Simulation summary

CCSD(T)//PBE0-D3(BJ) gives the gas-phase reaction InMe2(acac) → InMe2 + acac (acac: acetylacetonato) (remark: not checked against measurements) a bond dissociation enthalpy at 298 K of 400.0 kJ/mol.
(RPA+rSE)@PBEsol//r²SCAN+rVV10 predicts that the reaction HF(g) → HF(surface, split or whole) on Si(100) slab with HF uptake of 0.8 molecules per square nanometre, built from the bare p(2×2) surface with buckled dimers (in-plane supercell area: 1.18 nm2) (remark: r2SCAN+rVV10 missed its lab check on metals) has a mean reaction energy (from zero up to this coverage) of -3.11 eV.
ωB97M-V//ωB97X-D3(BJ) predicts that the gas-phase reaction e + TiBr₄ → TiBr₃ + Br⁺ + 2e (remark: not checked against measurements; unsure, as CCSD(T) disagrees) has a thermochemical threshold energy at 0 K of 14.55 eV.
HSE06 hybrid DFT gives Ni on Si's site in 4H-SiC [P63mc] (4H polytype, charge 0, spin 1, on the hexagonal site of Si, about Cs symmetry, nucleus: C with 4 Si at 1.88 to 1.89 Å, 4.75 Å from the atom with the most spin) a principal ¹³C hyperfine value (smallest in size) of 4.14 MHz, a principal ¹³C hyperfine value (middle in size) of 4.22 MHz, a principal ¹³C hyperfine value (largest in size) of 7.67 MHz and a core-polarization part of the isotropic ¹³C hyperfine coupling of -1.04 MHz.
ωB97M-V/C-PCM//B3LYP-D4 predicts that the oxidation of the Ge–Ge bond in the germanium cluster model GeH(GeH₃)(OH)–GeH₃ by peracetic acid in aqueous solution (3 extra explicit H2O, [etchant] = 1 M, multistep oxidation pathway) (remark: this method missed its lab check; the change with temperature is unreliable; probably too high, as this functional overestimates saddles with a long O-O bond; ωB97M-V's barriers for Ge and SiGe are far above those from measured etch rates) has a log10 of the Eyring rate per bond in s⁻¹ (80 °C, 1 mol/L of etchant) of -5.6.
RPBE//rev-vdW-DF2 gives BN adsorbed on the Si-terminated NiSi₂(111) surface (remark: the same calculation in rev-vdW-DF2 missed its lab check) a formation energy (against BH3(g), NH3(g) and H2(g)) of 0.42 eV.
r²SCAN-D4//PBE0-D3(BJ) gives the gas-phase reaction WCl5(NiPr2) → WCl5 + NiPr2 (remark: not checked against measurements; spin-orbit coupling is treated only roughly) a bond dissociation enthalpy at 298 K of 178.2 kJ/mol.
r2SCAN meta-GGA predicts that a N interstitial in beta-Si₃N₄ (overall spin moment 1 μB when the defect charge is +2, 0 μB when it is +1) (remark: one charge would lose its carrier to a band; from an extrapolated curve; such barriers missed their lab check, and real ones can be far lower) has a Marcus capture barrier (hole capture at charge +1) of 0.39 eV.
ωB97M-V//ωB97X-D3(BJ) gives the electron-induced cleavage of a free AgCl(NH₃) molecule into neutral AgCl, the NH₃⁺ fragment ion and 2 outgoing electrons (remark: not checked against measurements) a thermochemical threshold energy at 0 K of 11.32 eV.
LAK + Boltzmann transport with a constant mean free path gives ZrIrSi [#62] (DFT-r2SCAN optimised structure, b0 < a0 < c0) (remark: the same calculation in r2SCAN missed its lab check; the mean Hall coefficient's sign depends on the scattering that is assumed) an ordinary weak-field Hall coefficient at 295 K (negative if electron-like) (field along a) of -0.964 ×10⁻¹⁰ m³/C, an ordinary weak-field Hall coefficient at 295 K (negative if electron-like) (field along b) of 1.60 ×10⁻¹⁰ m³/C, an ordinary weak-field Hall coefficient at 295 K (negative if electron-like) (field along c) of -0.561 ×10⁻¹⁰ m³/C and an ordinary weak-field Hall coefficient at 295 K (negative if electron-like) (averaged over directions) of 0.024 ×10⁻¹⁰ m³/C.
r2SCAN meta-GGA gives an O atom (neighbours Ga at 1.98 Å (which has 5 O), Ga at 2.04 Å (5 O), Zn at 2.11 Å (4 O), In at 2.15 Å (5 O); 2.53 Å from the defect) at an O vacancy holding one H (charge +1; as H on metal; the missing O was bonded to 1 In, 1 Ga and 1 Zn; nearest metals Zn at 1.7 Å, In at 2.1 Å, Ga at 2.5 Å, Ga at 3.0 Å and Zn at 3.6 Å) in amorphous In-Ga-Zn oxide (In:Ga:Zn = 2:1:1) (remark: such values missed their lab check; a learned potential made the glass; includes a lasting rearrangement of the glass) a quadrupole coupling C_Q of ¹⁷O of 3.40 MHz and a field-gradient asymmetry η of 0.56.
r²SCAN on r²SCAN+rVV10 geometries predicts that a Cl atom (bonded to 3 Cu of the surface) of the adsorbed product of the step HfCl4 → HfCl3* + Cl* on bare Cu(111) (coverage 1.14 per nm²) (remark: the product may have lower forms) has a Bader charge of Cl (ground state) of -0.53 e, a Bader charge of Cl (with the core hole, counting its charge) of -0.02 e and an adsorbate's gain of Bader electrons with the core hole (which overstates the charge transfer) of 0.56.
vdW-DF2 predicts that COS on clean Mo(110) (non-dissociative adsorption, θ = 0.89 nm⁻²) (remark: partly dissociated, with a bond stretched by over 18%; at best metastable, as a reacted form is lower in r2SCAN+rVV10) has a shortest bond from adsorbate C to surface Mo of 2.14 Å.
r2SCAN meta-GGA predicts that a Ga atom (bonded to 4 O; 2.68 Å from the defect) at interstitial H (charge -1; as a hydroxyl; nearest metals Ga at 2.4 Å, Ga at 2.5 Å, Ga at 2.7 Å, In at 2.8 Å and Ga at 2.9 Å) in am-InGaZnO₄ (remark: not checked against measurements; a learned potential made the glass; it may ionize in a larger cell; metals trap two of the electrons, and in HSE06 such forms are almost never as stable as charge +1; without the cell's charged background, about 0.2 eV higher per unit of positive charge; with the core hole its sign may differ) has an initial-state Ga 1s binding-energy shift (relative to its element's mean in the defect-free film) of 0.12 eV and an initial-state Ga 1s binding-energy shift (relative to the same atom without the defect) of 0.09 eV.
CCSD(T)//ωB97X-D3(BJ) gives the unimolecular decomposition of NiHBr(g) to NiBr(g) and H(g) (remark: not checked against measurements) a bond dissociation energy at 0 K of 2.31 eV.
HSE06-D3(BJ)//r²SCAN+rVV10 gives the reaction Mg(NH3)* + NH3(g) → Mg(NH3)2* at a top Mg atom (originally bonded to 5 Cl) on MgCl2(10-14) (1.56 nm² cell) (remark: not checked against measurements; a state may be metastable) a reaction energy of the ligand's uptake of -0.73 eV.
HSE06 on r²SCAN+rVV10 geometries predicts that vacancy-compensated Gd-doped Hf₀.₅Zr₀.₅O₂ in the antipolar Pbca structure, 18.8% Gd on cation sites, 4.69% V_O on O sites (fully relaxed Hf₁₃Zr₁₃Gd₆O₆₁ supercell, one special quasi-random structure) (remark: not checked against measurements; the polar phase is strongly distorted; a more distorted form of the stress-free polar phase is lower; the antipolar phase is strongly distorted; a more distorted form of the stress-free antipolar phase is lower; 4f levels left out) has a highest filled level relative to the polar Pca21 phase's (aligned at the anions) of 0.10 eV and a lowest empty level relative to the polar Pca21 phase's (aligned at the anions) of 0.15 eV.
PBEsol on HSE06 geometries gives a missing N atom in sinoite (Si₂N₂O) (charge 0, spin 1/2, about C1 symmetry, nucleus: O with 2 Si at 1.62 to 1.63 Å, 1.62 Å from the atom with the most spin) (remark: a lower, rearranged state exists; the state is in doubt) an isotropic ¹⁷O hyperfine coupling a of -41.3 MHz, an axial ¹⁷O hyperfine coupling b (A∥ = a + 2b) of -9.96 MHz, a quadrupole coupling eQVzz/h of ¹⁷O of -4.65 MHz and a net spin on the atom (in its Voronoi cell) of 0.065 electrons.
RPBE-D3//r²SCAN+rVV10 predicts that Si(nPr)Cl3 adsorbed on amorphous Al2O3 with 7.2 OH per nm² (coverage 0.90 per nm², reacted: split into SiC3H7Cl2 (on O) and Cl (unbound), 1 Si-Cl bond opened) (remark: not checked against measurements; one small patch, and a learned potential made the glass; the surface is metastable, as it has a lower form; other products may be lower) has a reactive adsorption energy from the gas (negative if exothermic) of -1.32 eV.
DD-PBE0 on HSE06 geometries predicts that a Ti-for-Zr substitution in m-ZrO₂ (charge -2, spin 1, about C1 symmetry, nucleus: Ti with 7 O at 2.15 to 2.35 Å, part of the defect and with the most spin) (remark: transition-metal guests' couplings missed their lab check; the orbital term is left out, and may be large) has an axial ⁴⁷Ti hyperfine coupling b (A∥ = a + 2b) of -2.98 MHz.
vdW-DF2 predicts that pyrrole adsorbed on bare W(110) (non-dissociative adsorption, θ = 0.88 nm⁻²) has a shortest bond from adsorbate C to surface W of 2.24 Å.
RPBE//rev-vdW-DF2 predicts that the reaction AlH(EtCp)* → Al(EtCp)* + H* on Al-terminated RuAl(100) (remark: the top lies below the separated reactants or products) has an activation barrier from the adsorbed reactant of 0.25 eV.
HSE06 hybrid DFT gives an O vacancy near the interface of amorphous HfO2 on amorphous InGaZn4O7 (6.7 Å into the amorphous InGaZn4O7 from interface 1, total charge +2, reaction: H in the O vacancy + H on a nearby anion → the vacancy + H2) (remark: one path at one site in one model; not checked against measurements) a reverse barrier of 0.40 eV.
r²SCAN+rVV10 predicts that wurtzite AlN with In on 8.33% of the cation sites, with the dopants confined to every second basal plane (stress-free, Al44In4N48 cell) (remark: this method missed its lab check) has an optical permittivity perpendicular to c of 4.38 and an optical permittivity along c of 4.58.
HSE06 hybrid DFT predicts that an O vacancy near the interface of amorphous SiO2 on amorphous InGaZnO4 (4.3 Å into the amorphous InGaZnO4 from interface 2, at a site bonded to 4 Zn, Fermi level at the VBM of amorphous InGaZnO4, against O2 molecules) (remark: one site in one model; a nearby site is lower; a lower state of another sort isn't counted; not converged with the cell's size; a lower structure may be missing; not checked against measurements) has a formation energy (charge +2) of -1.72 eV.
binary-encounter-Bethe (BEB) theory on Hartree-Fock orbitals with an ωB97M-V threshold predicts that gaseous WOI (name: iodooxotungsten) (remark: not checked against measurements; Hartree-Fock's electronic state may differ from DFT's) has a total electron-impact ionization cross section at 10 eV of 0.140 Å², a total electron-impact ionization cross section at 12 eV of 0.809 Å², a total electron-impact ionization cross section at 15 eV of 2.55 Å², a total electron-impact ionization cross section at 20 eV of 5.22 Å², a total electron-impact ionization cross section at 30 eV of 8.37 Å² and a total electron-impact ionization cross section at 50 eV of 10.5 Å².
ωB97M-V/SMD//B3LYP-D4 predicts that the aqueous cleavage of the Si-N bond of Si(NH2)2F-NHSiH3 (a cluster model of silicon nitride) by water (2 further explicit waters, in pure water, associative path) (remark: this method missed its lab check) has an electronic energy of the third intermediate relative to the separated reactants (adduct) of -30.6 kJ/mol, an electronic energy of the fourth transition state relative to the separated reactants (H transfer) of -29.4 kJ/mol, an electronic energy of the fourth intermediate relative to the separated reactants (adduct) of -53.0 kJ/mol, an electronic energy of the fifth transition state relative to the separated reactants (Si-N breaks) of -34.4 kJ/mol and an electronic energy of the product complex relative to the separated reactants of -142.2 kJ/mol.
DFT-LDA gives layered hexagonal (held flat) Al0.75Sc0.25N with Zr on 18.8% of the cation sites and compensating vacancies on 6.25% of the cation sites (stress-free, one quasi-random Al24Sc12Zr9N48 cell) (remark: not checked against measurements) an energy relative to the wurtzite phase of 20.4 meV per formula unit.
RPBE predicts that ScCu₂ [#139] has a lattice constant a of 3.348 Å and a lattice constant c of 8.473 Å.
HSE06 on r²SCAN geometries predicts that an O vacancy holding two H (charge +1; as one H on metal and a hydroxyl; the missing O was bonded to 2 Ga and 2 Zn; nearest metals Zn at 1.7 Å, Ga at 1.9 Å, Ga at 2.3 Å, Zn at 2.5 Å and Ga at 3.4 Å) in amorphous In-Ga-Zn-O (In:Ga:Zn = 1:3:2) (remark: not checked against measurements; a learned potential made the glass; it may ionize in a larger cell; this form is never the stable one in HSE06) has a standard deviation of the whole ESR pattern from In, Ga and H hyperfine splittings of 61.8 mT, a standard deviation of the whole ESR pattern from In, Ga and H hyperfine splittings (without the nucleus that adds most) of 32.6 mT and a participation ratio of the spin (as a share of a cell of about 170 atoms) of 0.050.
rev-vdW-DF2 predicts that cyclo[C(CCH)CCHCHCH]* → cyclo[C(CC)CCHCHCH]* + H* on Al/Ir-terminated IrAl(110) (remark: this method missed its lab check) has an activation barrier from the adsorbed reactant of 1.35 eV.
one-shot HSE06 on r²SCAN+rVV10 orbitals and geometries gives a freestanding HfO₂ membrane with (100) faces and 12 cation layers, derived from the monoclinic P21/c polymorph (bare surfaces) (remark: not checked against measurements) a surface energy (mean of both faces) of 1.8 J/m2 and an energy relative to the bulk monoclinic (P21/c) phase of 258.2 meV per cation.